Simulation summary

* KLiSiF$_{6}$ [P6$_{3}$mc, no. 186]: r2SCAN0 formation energy from the elements -3.45 eV/atom
* BaCuNpS$_{3}$ [Cmcm, no. 63]: r²SCAN formation energy from the elements -1.86 eV/atom
* Rb$_{10}$Cd$_{3}$O$_{8}$ [Cm, no. 8]: r²SCAN formation energy from the elements -1.15 eV/atom
* (SBr$_{3}$)(SO$_{3}$Cl) [P3, no. 143]: r2SCAN+D4 formation energy from the elements -0.50 eV/atom
* LuThPt$_{2}$ [Amm2, no. 38]: r²SCAN formation energy from the elements -1.36 eV/atom
* RbNa2BO3 [Pmmn]: r2SCAN+rVV10 formation energy from the elements -1.96 eV/atom
* BeSiO3 [I-42d]: r²SCAN formation energy from the elements -2.91 eV/atom
* RhSn [P6$_{3}$/mmc, no. 194]: r²SCAN formation energy from the elements -0.48 eV/atom
* ZnFeO$_{2}$ [C2/m, no. 12]: r2SCAN+U formation energy from the elements -1.50 eV/atom
* Ca2MoO4 [C2/m]: r2SCAN+U formation energy from the elements -2.78 eV/atom
* TlHgF$_{3}$ [Pm-3m, no. 221]: r²SCAN formation energy from the elements -1.70 eV/atom
* RbMn$_{2}$HTe$_{2}$ [P4/mmm, no. 123]: r2SCAN+rVV10 formation energy from the elements -0.66 eV/atom
* NaGd2F7 [Immm]: GGA-PBE formation energy from the elements -3.74 eV/atom
* Li$_{6}$CdS$_{4}$ [P-42m, no. 111]: r2SCANh formation energy from the elements -1.36 eV/atom
* Rb$_{2}$CrCl$_{4}$ [Cmce, no. 64]: r2SCAN+rVV10 formation energy from the elements -1.99 eV/atom
* ScNbMn$_{2}$Si$_{2}$ [P-62m, no. 189]: r²SCAN formation energy from the elements -0.61 eV/atom
* TlOH [P3m1, no. 156]: rev-vdW-DF2 formation energy from the elements -0.80 eV/atom [measured: TlOH (phase not stated): formation enthalpy = -238.9 kJ/mol (298 K)]
* TiV$_{4}$C$_{4}$ [I4/m, no. 87]: GGA-PBEsol formation energy from the elements -0.67 eV/atom
* Ca$_{3}$CoRhO$_{6}$ [C2/c, no. 15]: r2SCAN+U formation energy from the elements -2.33 eV/atom
* AgAu [R-3m]: r²SCAN formation energy from the elements -0.06 eV/atom [measured: Ag0.5Au0.5 (alloy, Fm-3m): formation enthalpy = -0.95 kcal/mol (solid solution)]
* RbBi$_{3}$O$_{4}$Br$_{2}$ [Amm2, no. 38]: r2SCANh formation energy from the elements -1.40 eV/atom
* BaFe2O6 [P-31m]: r2SCAN+U formation energy from the elements -1.61 eV/atom
* YUPb$_{6}$ [P4/mmm, no. 123]: r²SCAN formation energy from the elements -0.25 eV/atom
* Cs$_{2}$CrS$_{2}$ [Ibam, no. 72]: r2SCAN+rVV10 formation energy from the elements -1.17 eV/atom
* AgAuF$_{4}$ [P4/mbm, no. 127]: r²SCAN formation energy from the elements -1.28 eV/atom
* YFe2B2 [I4/mmm], no spin: r²SCAN formation energy from the elements -0.27 eV/atom
* MoCl3 [C2/m]: HSE formation energy from the elements -1.14 eV/atom [measured: MoCl3 (phase not stated): formation enthalpy = -387 kJ/mol (298 K)]
* Au$_{3}$In$_{2}$Sn$_{4}$ [Imm2, no. 44]: r²SCAN formation energy from the elements -0.14 eV/atom
* TaI$_{5}$ [C2/m, no. 12]: r2SCAN+rVV10 formation energy from the elements -0.53 eV/atom [measured: TaI5 (phase not stated): formation enthalpy = -79.7 kcal/mol (298 K)]
* SrAgSF [P4/nmm]: r²SCAN formation energy from the elements -2.27 eV/atom
* Y$_{2}$Pt$_{2}$Bi [P4/mbm, no. 127]: GGA-PBE formation energy from the elements -1.08 eV/atom
* Rb$_{2}$AlHF$_{4}$ [P4/mmm, no. 123]: r²SCAN formation energy from the elements -2.86 eV/atom